Relaxed structures from a DFT study of a free-standing (001) film of 6 cation layers cut from polar orthorhombic (Pca21) ZrO2; polar axis c, 1×2 cell, with 2 × (OH⁻ added on the positive face and H⁺ added on the negative face), doped with 1 Al for Zr and 1 F for O per 53 Å² cell

They can include metastable forms, forms that only their symmetry keeps from distorting, and reference structures, such as a clean host or a free molecule. Many lattices were held, and may come from another functional. Learned potentials proposed many of the starting structures, and made any amorphous part.

A film (1 Al, 1 F, 4 H, 49 O and 23 Zr atoms), relaxed in r2SCAN+rVV10:
78
Lattice="5.0622 0 0 0 10.5463 0 0 0 30.5" pbc="T T F"
H 1.564 1.918 6.988
O 2.175 1.276 7.378
O 2.731 4.154 7.441
H 3.489 4.777 7.405
O 4.7 5.998 8.081
O 0.617 8.635 8.162
O 0.301 3.209 8.305
O 4.425 0.569 8.663
Zr 3.572 2.436 8.69
Zr 1.202 4.918 8.745
Zr 1.194 10.47 8.77
Zr 4.095 7.725 8.894
O 2.398 6.513 9.748
O 2.8 9.194 9.765
O 2.211 1.296 10.003
O 2.711 3.848 9.993
O 0.42 4.633 10.692
O 4.752 7.226 10.688
O 0.477 9.847 10.734
O 4.565 2.071 10.817
Zr 3.748 0.21 11.132
Zr 3.663 5.36 11.221
Zr 1.533 8.082 11.16
Zr 1.334 2.767 11.306
O 2.379 6.626 12.409
O 2.849 9.251 12.396
O 2.348 1.325 12.502
O 2.753 3.994 12.509
O 4.713 0.608 13.136
O 4.689 5.877 13.119
O 0.512 8.498 13.12
O 0.445 3.26 13.214
Zr 3.806 7.708 13.719
Zr 1.402 10.318 13.719
Zr 3.748 2.393 13.751
Zr 1.374 5.082 13.778
O 2.374 1.185 15.024
O 2.794 3.832 15.015
O 2.393 6.487 14.981
O 2.812 9.111 15
O 4.758 7.187 15.596
O 0.442 9.829 15.625
O 4.724 1.914 15.658
O 0.452 4.57 15.671
Zr 3.765 0.118 16.279
Zr 1.423 2.751 16.269
Zr 3.742 5.402 16.257
Zr 1.419 8.042 16.262
O 2.78 3.995 17.536
O 2.379 6.635 17.53
O 2.405 1.365 17.559
O 2.799 9.28 17.589
O 4.708 5.915 18.124
O 0.441 8.538 18.134
O 4.752 0.626 18.196
O 0.435 3.262 18.16
Zr 3.787 2.411 18.806
Zr 1.354 5.077 18.76
Zr 3.789 7.711 18.849
Zr 1.417 10.326 18.857
O 2.773 3.875 20.006
O 2.298 6.48 20.037
O 2.409 1.23 20.088
O 2.75 9.067 20.193
O 4.799 7.119 20.633
O 0.292 4.468 20.731
O 0.427 9.625 20.656
O 4.816 1.813 20.794
Al 1.324 7.956 20.916
Zr 3.82 0.087 21.306
Zr 1.563 2.858 21.338
Zr 3.596 5.407 21.288
O 2.156 7.303 22.362
O 2.61 4.194 22.496
O 2.317 1.277 22.563
H 2.36 7.812 23.149
F 4.063 9.893 23.091
H 2.467 1.282 23.512

A film (1 Al, 1 F, 4 H, 49 O and 23 Zr atoms), relaxed in r2SCAN+rVV10:
78
Lattice="5.0622 0 0 0 10.5463 0 0 0 30.5" pbc="T T F"
H 1.549 2.035 6.976
O 2.162 1.393 7.364
O 2.719 4.27 7.43
H 3.477 4.894 7.393
O 4.685 6.117 8.066
O 0.608 8.749 8.152
O 0.287 3.326 8.286
O 4.411 0.684 8.646
Zr 3.558 2.552 8.677
Zr 1.187 5.034 8.729
Zr 1.181 0.041 8.757
Zr 4.082 7.844 8.881
O 2.384 6.63 9.74
O 2.788 9.311 9.757
O 2.196 1.414 9.988
O 2.695 3.965 9.984
O 0.4 4.749 10.669
O 4.738 7.344 10.675
O 0.463 9.962 10.721
O 4.55 2.19 10.793
Zr 3.733 0.328 11.119
Zr 1.52 8.198 11.15
Zr 3.649 5.479 11.207
Zr 1.315 2.888 11.29
O 2.365 6.744 12.407
O 2.835 9.369 12.391
O 2.331 1.446 12.482
O 2.736 4.119 12.508
O 4.7 0.731 13.105
O 4.685 5.994 13.087
O 0.498 8.613 13.103
O 0.425 3.388 13.189
Zr 3.724 2.52 13.73
Zr 3.799 7.815 13.702
Zr 1.38 10.438 13.701
Zr 1.358 5.196 13.776
O 2.358 1.299 14.998
O 2.772 3.939 15.043
O 2.403 6.581 14.991
O 2.814 9.214 15.012
O 4.775 7.27 15.543
O 4.718 2.03 15.58
O 0.436 9.941 15.59
O 0.424 4.679 15.659
Zr 3.745 0.244 16.241
Zr 1.411 8.132 16.229
Zr 1.377 2.866 16.27
Zr 3.748 5.528 16.283
O 2.404 1.498 17.512
O 2.781 4.138 17.592
O 2.404 6.781 17.564
O 2.794 9.417 17.694
O 4.804 0.875 17.989
O 0.397 8.633 17.974
O 4.769 6.085 18.139
O 0.418 3.418 18.174
Zr 1.264 10.41 18.74
Zr 3.747 2.558 18.764
Zr 1.412 5.218 18.858
Zr 3.795 7.819 18.888
O 2.31 1.296 19.977
O 4.687 9.741 20.037
O 2.778 3.851 20.119
O 2.545 6.461 20.098
O 4.907 7.208 20.638
O 0.35 4.521 20.703
O 2.132 9.293 20.669
O 4.728 1.831 20.827
Al 0.545 8.701 21.141
Zr 1.457 2.758 21.292
Zr 3.79 5.486 21.339
Zr 3.441 0.295 21.418
O 2.258 1.384 22.555
O 2.481 4.242 22.567
O 4.788 9.407 22.583
F 4.1 6.332 23.107
H 4.563 8.842 23.33
H 2.507 4.31 23.524

A film (1 Al, 1 F, 4 H, 49 O and 23 Zr atoms), relaxed in r2SCAN+rVV10:
78
Lattice="5.0622 0 0 0 10.5463 0 0 0 30.5" pbc="T T F"
H 1.483 1.98 6.988
O 2.095 1.338 7.377
O 2.65 4.215 7.44
H 3.408 4.839 7.403
O 4.619 6.06 8.082
O 0.541 8.693 8.166
O 0.222 3.271 8.306
O 4.346 0.63 8.658
Zr 3.492 2.497 8.689
Zr 1.122 4.979 8.746
Zr 1.115 10.531 8.77
Zr 4.016 7.788 8.896
O 2.317 6.575 9.755
O 2.722 9.256 9.77
O 2.132 1.358 9.999
O 2.632 3.911 9.992
O 0.338 4.695 10.692
O 4.672 7.287 10.689
O 0.398 9.909 10.735
O 4.485 2.131 10.816
Zr 3.666 0.27 11.134
Zr 3.583 5.423 11.223
Zr 1.452 8.143 11.164
Zr 1.254 2.829 11.304
O 2.297 6.688 12.42
O 2.767 9.31 12.404
O 2.266 1.385 12.494
O 2.673 4.057 12.507
O 4.631 0.668 13.133
O 4.607 5.941 13.123
O 0.423 8.556 13.115
O 0.368 3.324 13.212
Zr 3.666 2.458 13.743
Zr 3.725 7.767 13.729
Zr 1.315 10.374 13.718
Zr 1.297 5.147 13.78
O 2.287 1.247 15.004
O 2.715 3.898 15.013
O 2.308 6.547 15.009
O 2.72 9.163 15.011
O 4.635 1.978 15.646
O 4.678 7.251 15.607
O 0.355 9.877 15.62
O 0.363 4.636 15.657
Zr 1.34 2.817 16.249
Zr 3.667 0.17 16.261
Zr 3.672 5.47 16.273
Zr 1.332 8.101 16.287
O 2.312 1.426 17.524
O 2.709 4.072 17.531
O 2.307 6.708 17.581
O 2.703 9.34 17.621
O 4.686 0.688 18.101
O 0.379 3.347 18.131
O 4.648 5.978 18.153
O 0.338 8.589 18.162
Zr 3.742 2.468 18.728
Zr 1.295 5.141 18.797
Zr 3.69 7.763 18.906
Zr 1.297 10.386 18.855
O 2.44 1.229 20.009
O 2.699 3.849 19.988
O 2.303 6.463 20.116
O 2.698 9.191 20.268
O 4.806 1.827 20.632
O 0.18 9.819 20.626
O 4.735 7.089 20.674
O 0.304 4.446 20.783
Al 3.771 0.29 20.923
Zr 1.542 2.732 21.269
Zr 3.545 5.271 21.338
Zr 1.24 8.098 21.36
O 2.78 0.799 22.359
O 2.616 3.913 22.5
O 2.614 6.846 22.556
F 0.674 8.589 23.155
H 3.045 0.748 23.279
H 2.527 6.881 23.512

A film (1 Al, 1 F, 4 H, 49 O and 23 Zr atoms), relaxed in r2SCAN+rVV10:
78
Lattice="5.0622 0 0 0 10.5463 0 0 0 30.5" pbc="T T F"
H 1.631 2.034 6.976
O 2.233 1.402 7.396
O 2.759 4.278 7.442
H 3.513 4.902 7.367
O 4.763 6.14 7.967
O 0.633 8.826 8.097
O 0.315 3.336 8.273
Zr 3.592 2.58 8.704
Zr 1.209 5.052 8.708
Zr 1.241 0.062 8.803
O 4.463 0.731 8.784
Zr 4.166 7.843 8.847
O 2.477 6.614 9.691
O 2.852 9.31 9.741
O 2.233 1.461 10.028
O 2.723 3.985 10.003
O 0.43 4.768 10.639
O 4.903 7.301 10.576
O 0.539 9.971 10.75
O 4.587 2.267 10.909
Zr 3.807 0.367 11.112
Zr 1.627 8.191 11.137
Zr 3.673 5.454 11.156
Zr 1.366 2.965 11.37
O 2.795 6.925 12.276
O 2.883 9.466 12.393
O 2.387 1.506 12.511
O 2.729 4.281 12.589
O 4.759 0.724 13.102
O 0.572 8.533 13.058
F 0.077 5.917 13.177
O 0.49 3.436 13.286
Zr 3.799 2.509 13.726
Zr 3.869 7.848 13.732
Zr 1.428 10.418 13.66
Al 1.441 4.88 14.042
O 2.367 6.365 14.802
O 2.386 1.192 15.007
O 2.734 3.824 15.017
O 2.802 9.112 14.979
O 4.711 7.166 15.535
O 0.413 9.813 15.498
O 4.716 1.939 15.599
O 0.446 4.598 15.679
Zr 1.395 7.982 16.148
Zr 3.78 0.123 16.226
Zr 3.711 5.408 16.216
Zr 1.39 2.735 16.266
O 2.399 1.357 17.52
O 2.785 3.99 17.523
O 2.368 6.646 17.455
O 2.805 9.278 17.62
O 0.382 8.505 17.884
O 4.8 0.709 18.011
O 0.404 3.277 18.162
O 4.68 5.979 18.169
Zr 1.349 5.102 18.703
Zr 1.36 10.287 18.732
Zr 3.747 2.391 18.76
Zr 3.796 7.764 18.89
O 2.352 1.177 20.034
O 2.677 3.793 19.984
O 2.282 6.392 20.009
O 4.971 9.479 20.036
O 2.464 9.116 20.378
O 4.78 1.679 20.764
O 0.2 4.366 20.79
O 4.621 7.02 20.769
Zr 3.789 0.02 21.322
Zr 1.483 2.753 21.285
Zr 3.458 5.264 21.286
Zr 0.956 8.194 21.473
O 2.523 3.985 22.514
O 2.308 1.076 22.573
O 2.263 6.895 22.588
O 4.926 9.431 22.58
H 2.369 1.195 23.524
H 2.137 6.624 23.501

A film (1 Al, 1 F, 4 H, 49 O and 23 Zr atoms), relaxed in r2SCAN+rVV10:
78
Lattice="5.0622 0 0 0 10.5463 0 0 0 30.5" pbc="T T F"
H 1.482 1.949 6.981
O 2.116 1.297 7.32
H 3.456 4.781 7.344
O 2.701 4.156 7.386
O 4.673 6.009 8.019
O 0.661 8.61 8.042
O 0.249 3.221 8.159
O 4.393 0.525 8.485
Zr 3.551 2.404 8.598
Zr 1.157 4.9 8.665
Zr 1.164 10.447 8.689
Zr 4.131 7.759 8.835
O 2.408 6.491 9.657
O 2.801 9.163 9.787
O 2.654 3.812 9.932
O 2.196 1.255 9.952
O 4.573 2.043 10.606
O 0.376 4.594 10.626
O 4.798 7.153 10.585
O 0.418 9.781 10.59
Zr 3.729 0.2 11.07
Zr 3.602 5.36 11.054
Zr 1.538 8.047 11.146
Zr 1.29 2.727 11.256
O 2.39 6.554 12.326
O 2.381 1.347 12.468
O 2.83 3.99 12.454
O 2.841 9.293 12.499
O 4.835 0.734 12.858
O 0.474 8.464 12.923
O 0.44 3.341 13.142
F 4.78 5.942 13.055
Zr 3.777 2.366 13.688
Zr 1.556 5.07 13.726
Zr 1.326 10.28 13.667
Zr 3.895 7.985 14.026
O 2.716 6.371 14.832
O 2.345 1.085 15.003
O 2.791 3.764 14.973
O 4.826 9.694 14.989
O 2.358 8.971 15.3
O 4.752 1.842 15.528
O 5.038 7.137 15.545
O 0.48 4.577 15.59
Zr 1.373 2.759 16.199
Zr 3.842 5.469 16.244
Zr 3.679 0.079 16.318
Al 1.322 7.942 16.402
O 2.342 6.787 17.378
O 2.385 1.47 17.52
O 2.809 4.094 17.484
O 0.364 8.774 17.677
O 2.858 9.444 17.905
O 4.823 0.853 17.973
O 0.396 3.442 18.087
O 4.725 6.145 18.164
Zr 1.423 5.233 18.638
Zr 3.768 2.506 18.716
Zr 1.331 10.432 18.812
Zr 3.855 7.905 18.905
O 2.695 3.932 19.948
O 2.416 1.324 20.036
O 2.338 6.541 19.951
O 4.957 9.51 20.019
O 2.442 9.285 20.544
O 4.871 1.735 20.699
O 0.214 4.458 20.795
O 4.651 7.124 20.814
Zr 3.806 0.149 21.342
Zr 1.517 2.886 21.264
Zr 3.489 5.388 21.256
Zr 0.974 8.301 21.552
O 2.559 4.115 22.496
O 2.391 1.252 22.587
O 2.26 6.947 22.605
O 4.958 9.587 22.6
H 2.031 6.471 23.409
H 2.514 1.451 23.519

A film (1 Al, 1 F, 4 H, 49 O and 23 Zr atoms), relaxed in r2SCAN+rVV10:
78
Lattice="5.0622 0 0 0 10.5463 0 0 0 30.9" pbc="T T F"
H 1.21 1.884 6.979
O 1.771 1.372 7.575
H 3 5.038 7.611
O 2.243 4.42 7.656
O 4.916 9.054 8.07
O 4.833 3.461 8.441
O 4.36 6.275 8.517
Zr 3.059 2.664 8.781
Zr 0.761 10.531 8.97
Zr 0.756 5.088 9.078
O 4.104 0.995 9.255
Zr 3.806 8.034 9.384
O 2.294 9.364 9.831
O 2.041 6.675 10.078
O 2.403 3.96 10.232
O 1.804 1.473 10.268
O 4.909 9.587 10.706
O 0.057 4.581 10.992
O 4.438 7.175 11.12
Zr 3.31 0.348 11.256
Zr 3.298 5.479 11.419
Zr 1.143 2.896 11.749
Zr 1.161 8.072 11.7
O 4.436 1.931 11.845
O 2.45 9.448 12.469
O 2.045 6.514 12.727
O 2.155 1.378 12.843
O 2.706 4.035 12.801
O 0.271 8.525 13.527
F 4.582 6.054 13.616
O 0.407 3.491 13.669
Zr 3.774 2.373 14.011
O 4.651 0.534 14.107
Zr 1.438 10.306 14.145
Zr 1.543 5.124 14.254
Al 4.109 7.683 14.562
O 3.053 9.06 15.213
O 2.408 1.256 15.341
O 2.925 3.891 15.321
O 2.741 6.547 15.307
O 0.02 7.125 15.949
O 4.786 2.09 16.111
O 0.742 9.804 16.109
O 0.691 4.645 16.16
Zr 4.003 0.189 16.456
Zr 1.722 8.012 16.627
Zr 1.559 2.743 16.657
Zr 3.943 5.384 16.701
O 2.608 1.314 17.839
O 2.989 3.953 17.89
O 2.627 6.61 17.904
O 3.097 9.26 17.931
O 5.014 0.67 18.358
O 0.697 8.42 18.386
O 0.652 3.251 18.596
O 4.905 5.931 18.601
Zr 1.603 10.276 19.049
Zr 3.975 2.335 19.086
Zr 1.578 5.08 19.154
Zr 4.048 7.774 19.32
O 2.603 1.159 20.375
O 2.973 3.778 20.357
O 2.549 6.379 20.434
O 0.19 9.511 20.433
O 2.747 9.101 20.723
O 5.029 1.693 21.145
O 0.503 4.39 21.165
O 4.894 7.028 21.167
Zr 1.754 2.738 21.64
Zr 4.059 0.024 21.694
Zr 3.737 5.25 21.678
Zr 1.232 8.209 21.851
O 2.554 1.069 22.93
O 2.797 3.964 22.884
O 2.537 6.92 22.98
O 0.125 9.435 22.962
H 2.617 1.204 23.88
H 2.467 6.737 23.921

A film (1 Al, 1 F, 4 H, 49 O and 23 Zr atoms), relaxed in r2SCAN+rVV10:
78
Lattice="5.0622 0 0 0 10.5463 0 0 0 30.1" pbc="T T F"
H 1.459 1.872 6.998
O 2.078 1.227 7.374
O 2.635 4.103 7.422
H 3.394 4.725 7.385
O 4.599 5.956 8.079
O 0.551 8.573 8.171
O 0.205 3.165 8.271
O 4.338 0.508 8.627
Zr 3.484 2.379 8.675
Zr 1.106 4.867 8.726
Zr 1.106 10.418 8.768
Zr 4.012 7.687 8.895
O 2.305 6.468 9.767
O 2.718 9.146 9.787
O 2.126 1.239 9.999
O 2.612 3.796 9.967
O 0.312 4.578 10.664
O 4.67 7.181 10.681
O 0.386 9.795 10.736
O 4.477 2.014 10.782
Zr 3.657 0.157 11.138
Zr 3.563 5.319 11.201
Zr 1.445 8.037 11.174
Zr 1.244 2.72 11.285
O 2.757 9.209 12.433
O 2.264 1.287 12.503
O 2.647 3.959 12.474
O 2.278 6.593 12.453
O 4.644 0.575 13.107
O 4.574 5.829 13.07
O 0.415 8.428 13.13
O 0.35 3.22 13.173
Zr 3.664 2.345 13.725
Zr 1.255 5.066 13.746
Zr 1.309 10.27 13.727
Zr 3.733 7.638 13.772
O 2.675 3.8 14.936
O 2.297 1.114 15.046
O 2.349 6.338 15.101
O 2.693 9.005 15.065
O 0.206 4.499 15.536
O 0.261 9.732 15.519
O 4.698 6.943 15.586
O 4.633 1.9 15.654
Al 3.647 5.222 15.864
Zr 1.302 2.854 16.182
Zr 1.288 7.962 16.227
Zr 3.672 0.081 16.329
O 2.934 4.352 17.339
O 2.333 1.601 17.556
F 4.867 8.525 17.666
O 2.415 9.488 17.7
O 2.108 6.903 17.844
O 4.756 0.783 18.049
O 0.533 3.567 18.088
Zr 3.799 2.721 18.5
Zr 1.443 5.264 18.942
Zr 1.39 0.322 19.079
Zr 3.437 8.018 19.087
O 4.746 6.319 19.306
O 2.939 4.043 19.861
O 2.913 1.521 20.032
O 4.991 9.156 20.152
O 2.465 9.486 20.287
O 2.431 6.743 20.497
O 0.404 1.364 20.683
O 0.571 4.284 20.785
Zr 1.952 2.867 21.35
Zr 4.038 5.453 21.275
Zr 3.998 0.007 21.466
Zr 1.2 8.333 21.691
O 5.025 6.882 22.253
O 3.036 4.151 22.414
O 2.594 1.199 22.603
O 0.4 9.896 22.625
O 2.974 8.867 22.671
H 1.899 0.615 22.968
H 3.621 8.294 23.102

A film (1 Al, 1 F, 4 H, 49 O and 23 Zr atoms), relaxed in r2SCAN+rVV10:
78
Lattice="5.0622 0 0 0 10.5463 0 0 0 30.5" pbc="T T F"
H 1.499 1.951 6.99
O 2.138 1.313 7.347
O 2.681 4.274 7.41
H 3.425 4.91 7.399
O 0.238 3.329 8.205
O 4.637 6.201 8.303
F 0.123 8.656 8.321
O 4.485 0.662 8.63
Zr 3.55 2.522 8.623
Zr 1.126 5.039 8.724
Zr 1.217 10.489 8.763
Al 3.895 7.622 9.152
O 2.772 9.088 9.553
O 2.391 6.583 9.716
O 2.197 1.305 9.926
O 2.676 3.886 9.942
O 0.425 4.686 10.678
O 0.533 9.913 10.688
O 4.547 2.13 10.759
O 4.647 7.337 10.761
Zr 3.774 0.241 11.057
Zr 1.468 8.074 11.124
Zr 3.663 5.406 11.168
Zr 1.327 2.809 11.262
O 2.845 9.288 12.292
O 2.362 1.362 12.416
O 2.34 6.638 12.372
O 2.753 4.03 12.459
O 4.724 0.646 13.027
O 4.675 5.887 13.073
O 0.53 8.532 13.088
O 0.457 3.292 13.166
Zr 3.81 7.727 13.626
Zr 1.415 10.36 13.635
Zr 3.742 2.438 13.678
Zr 1.374 5.118 13.734
O 2.387 1.221 14.94
O 2.415 6.51 14.928
O 2.844 9.142 14.928
O 2.792 3.867 14.973
O 4.735 1.948 15.539
O 4.784 7.191 15.481
O 0.469 9.88 15.522
O 0.456 4.614 15.654
Zr 3.787 0.149 16.186
Zr 1.407 2.785 16.207
Zr 3.747 5.461 16.227
Zr 1.418 8.061 16.16
O 2.412 1.402 17.466
O 2.789 4.033 17.494
O 2.392 6.697 17.487
O 2.813 9.324 17.597
O 0.383 8.546 17.889
O 4.802 0.745 17.986
O 0.415 3.317 18.118
O 4.705 6.012 18.146
Zr 3.761 2.432 18.716
Zr 1.369 5.136 18.701
Zr 1.368 10.341 18.706
Zr 3.798 7.802 18.884
O 2.37 1.218 19.999
O 2.708 3.831 19.96
O 2.303 6.424 20.017
O 5.002 9.534 20.03
O 2.491 9.153 20.352
O 4.799 1.725 20.743
O 4.648 7.062 20.748
O 0.232 4.41 20.753
Zr 3.812 0.063 21.3
Zr 1.507 2.789 21.255
Zr 3.486 5.301 21.274
Zr 0.978 8.241 21.455
O 2.322 1.117 22.545
O 2.547 4.018 22.491
O 2.29 6.95 22.576
O 4.94 9.471 22.565
H 2.393 1.254 23.494
H 2.207 6.737 23.51

A film (1 Al, 1 F, 4 H, 49 O and 23 Zr atoms), relaxed in r2SCAN+rVV10:
78
Lattice="5.0622 0 0 0 10.5463 0 0 0 30.4" pbc="T T F"
H 1.515 1.951 6.978
O 2.21 1.351 7.288
F 2.674 4.479 7.325
H 3.933 5.668 7.694
O 0.207 3.464 8.018
O 4.599 6.261 8.091
O 4.589 0.646 8.397
Zr 3.656 2.403 8.559
Zr 1.208 5.032 8.69
O 0.523 8.523 8.669
Zr 1.267 10.376 8.706
Al 4.036 7.728 9.153
O 2.473 6.589 9.602
O 2.973 9.165 9.618
O 2.678 3.871 9.788
O 2.282 1.273 9.863
O 0.421 4.665 10.543
O 4.595 2.097 10.579
O 0.606 10.021 10.748
O 4.663 7.238 10.762
Zr 1.451 8.105 10.959
Zr 3.773 0.2 11.054
Zr 3.645 5.391 11.12
Zr 1.353 2.758 11.157
O 2.288 6.618 12.252
O 2.832 9.248 12.252
O 2.363 1.352 12.355
O 2.726 3.996 12.355
O 4.69 0.648 12.999
O 0.422 3.269 13.036
O 4.616 5.835 13.022
O 0.493 8.51 13.01
Zr 3.773 7.706 13.537
Zr 3.721 2.433 13.633
Zr 1.339 5.097 13.639
Zr 1.385 10.322 13.551
O 2.372 6.491 14.836
O 2.344 1.203 14.87
O 2.746 3.858 14.885
O 2.81 9.12 14.857
O 4.742 7.175 15.407
O 0.434 9.863 15.446
O 4.691 1.943 15.485
O 0.412 4.587 15.555
Zr 3.749 0.127 16.109
Zr 1.376 2.766 16.135
Zr 3.712 5.45 16.14
Zr 1.379 8.043 16.08
O 2.376 1.382 17.394
O 2.756 4.015 17.408
O 2.356 6.677 17.402
O 2.78 9.305 17.523
O 0.351 8.527 17.814
O 4.767 0.724 17.911
O 0.384 3.3 18.04
O 4.671 5.993 18.063
Zr 3.729 2.412 18.637
Zr 1.336 5.12 18.619
Zr 1.334 10.322 18.63
Zr 3.765 7.784 18.807
O 2.338 1.2 19.924
O 2.675 3.812 19.878
O 2.275 6.405 19.932
O 4.968 9.516 19.956
O 2.457 9.134 20.28
O 4.765 1.708 20.666
O 0.2 4.392 20.672
O 4.618 7.043 20.67
Zr 3.778 0.047 21.225
Zr 1.474 2.772 21.176
Zr 3.455 5.282 21.191
Zr 0.943 8.226 21.383
O 2.514 4.001 22.409
O 2.285 1.097 22.468
O 2.256 6.927 22.495
O 4.905 9.455 22.492
H 2.344 1.221 23.419
H 2.158 6.692 23.422
